DFT results

* (101) face of alpha-cristobalite SiO₂ carrying 4.9 hydroxyls per square nanometre as single silanols, N atom (in C4H15HfN2O3Si; bonded to 2 C, Si and Hf) of the adsorbed product of the step Hf-O-H* + SiH(NMe2)3 → Hf-O-SiH(NMe2)2* + HNMe2 (earlier: HfCl4 binds at O-H and loses Cl as HCl, then H2O replaces the grafted group's Cl with OH, releasing HCl (three times)), adsorbed at a surface density of 0.61 × 10¹⁴ per cm²: r2SCAN+rVV10 (remark: the product may have lower forms) N-C bond distance 1.47 angstrom, N-Si bond distance 1.80 angstrom, N-Hf bond distance 2.48 angstrom, height above the topmost non-hydrogen atom of the adsorbate-free surface 3.1 angstrom
* monoclinic HfO₂(1̄11) hydroxylated to 2.3 bridged and 2.3 terminal OH groups/nm², N atom (in C6H17HfN2; bonded to 2 C and Hf, and to Hf of the surface) of the adsorbed product of the step O-Hf(NEtMe)3* → O-HfH(NEtMe)2* + MeN=CHMe (earlier: Hf(NEtMe)4 binds at O-H and loses NEtMe as HNEtMe), adsorbed at a surface density of 0.76 × 10¹⁴ per cm²: r2SCAN+rVV10 (remark: the product may have lower forms) N-C bond distance 1.48 angstrom, N-Hf bond distance 2.17 angstrom, interatomic distance of the N-Hf bond (adsorbate to substrate) 2.39 angstrom, height above the topmost non-hydrogen atom of the adsorbate-free surface 0.6 angstrom